Within PET-OMat-S (machine-learned potential), a (001)-oriented surface of Ga₄Ni₃ in C2/m (9.1 Å thick film) is found to have a surface energy of 1.08 J/m².
Within DFT-PBE, ZnSnO3 in R32 is found to have a volume of 11.9 Å³ per atom.
Within DFT-PBEsol, a neutral missing N atom (next to 1 Mg and 3 Sn) in MgN₂Sn in R3m (28-atom simulation cell, with respect to the elemental phases) is found to have a defect formation energy of 1.73 eV.
A (010)-oriented surface of AlAs₂Ga₂Sb in Imm2 (8.3 Å thick film) was studied in DFT-PBE (remark: doubtful: it includes the strain energy of another functional's geometry), where its surface energy equals 0.55 J/m².